Experiment gives undoped Al0.75Ga0.25As (alloy, F-43m) a band gap of 2.0 eV (300 K, indirect, Schottky barrier photoresponse). HSE06@PBE gives indium on the gallium site (InGa) in ordered Al₀.₇₅Ga₀.₂₅As (P4̄3m, No. 215) (on 1 of 4 sublattice sites) a calculated largest spacing between adjacent energy levels near the Fermi level of 1.903 eV and a calculated gap between the highest occupied and lowest unoccupied levels of 1.903 eV.

vdW-DF-C09 predicts that WSeTe (P6̄m2, No. 187) has a calculated largest spacing between adjacent energy levels near the Fermi level of 0.553 eV and a calculated gap between the highest occupied and lowest unoccupied levels of 0.553 eV.